Q: What does r2SCAN, without spin-orbit coupling, over all directions give for monoclinic O5Si2Sr (space group C2/c)?
A: The electron band mass is 0.49 m0.

Task: estimate the r²SCAN result for hexagonal P3Pd2Sr3(11-21) (space group P-62m).
Answer: E_surf 0.81 J m-2